Crystal	Space group	Case	Functional	Remark	Result	expt.
HfNbZrTiO8	Pm	-	GGA-PBEsol	-	largest spin moment on one atom 0.376 μB; energy of mixing from Hf2ZrTiO8 and Nb2ZrTiO8 in the Pm structure -2.445 meV/atom	-
ordered Mg0.8Zn0.2O	R-3m, no. 166	V_Zn^{0}, calculated in a cell of 40 atoms	GGA-PBEsol	-	largest spin moment on one atom 0.202 μB	-
zirconium oxide	Pca2_1, no. 29	Nb_Zr, 25% Nb-doped	GGA-PBEsol	doubtful	largest spin moment on one atom 0.623 μB	-
MnBi2Se2Te2	R3m, no. 160	-	r2SCAN+rVV10	-	largest spin moment on one atom 4.387 μB	-
TiVO4	Cmmm	-	HSE	-	largest spin moment on one atom 0.770 μB	-
low-temperature Na2Ti3Cl8	-	V_Na^{0} (site 1 of 2), calculated in a cell of 26 atoms	r²SCAN	-	largest spin moment on one atom 0.139 μB	-
TiAlGa2O6	R3, no. 146	-	vdW-DF2	-	largest spin moment on one atom 0.832 μB	-
SbFeO3	R3m	-	GGA-PBEsol	-	largest spin moment on one atom 3.654 μB	-
SnGe4SiN8	C2/m	C substituting for N (next to 3 Ge and 1 Si), 6.25% C	r²SCAN	-	largest spin moment on one atom 0.317 μB	-
Bi3FeNi2S8	R-3m, no. 166	-	HSE	doubtful	largest spin moment on one atom 3.853 μB	-
nickel metaphosphate	P-31m, no. 162	-	LDA+U	not the ground state	largest spin moment on one atom 1.746 μB	-
ordered Ga1.5Al0.5O3	R3, no. 146	Pb_Al, 1/4 substitution	GGA-PBEsol	-	largest spin moment on one atom 0.207 μB	-
EuAg4Au	Cmmm, no. 65	-	GGA-PBE	-	largest spin moment on one atom 6.780 μB	-
CuCr4AlTe8	I-4m2, no. 119	-	r²SCAN	doubtful: the moment doesn't fit the electron count, so bands are partly filled on this k-mesh	largest spin moment on one atom 3.142 μB	-
tolbachite (CuCl2)	C2/m	sheet, 4 layers	LDA+U	-	largest spin moment on one atom 0.511 μB	-
tetragonal Mn2Sb	P4/nmm	Sn substituting for Sb, 1 in 8	GGA-PBEsol	not the ground state	largest spin moment on one atom 2.971 μB	-
cubic perovskite strontium ferrate(IV)	Pm-3m, no. 221	-	HSE	-	largest spin moment on one atom 3.721 μB	ordered moment 2.7 μB (cubic perovskite, for Fe, spiral order, near-stoichiometric oxygen)
α-titanium(III) chloride	R-3, no. 148	-	HSE03	-	largest spin moment on one atom 0.812 μB	-
Ge2CrWTe6	-	2D sheet	GGA-PBEsol	-	largest spin moment on one atom 2.911 μB	-
MgCuAl4O8	F-43m	neutral O vacancy (next to 3 Al and 1 Mg), 28-atom cell	GGA-PBEsol	-	largest spin moment on one atom 0.171 μB	-
CoNiF4(010) slab	Cmmm, no. 65	10.0-Å-thick slab	GGA-PBE	-	largest spin moment on one atom 2.723 μB; density of states within about 0.2 eV of the Fermi level 0.599 states/eV per atom; spin polarisation near the Fermi level -100 %	-
Na2FeCoF6	C2/m	-	LDA	-	largest spin moment on one atom 3.690 μB	-
CrIBr2	-	2D sheet	WC	-	largest spin moment on one atom 2.753 μB	-
Mg2CdCuZn4O8	Pm, no. 6	-	LDA	-	largest spin moment on one atom 0.521 μB; energy of mixing from MgCdZn2O4 and MgCuZn2O4 in the Pm structure -1.211 meV/atom	-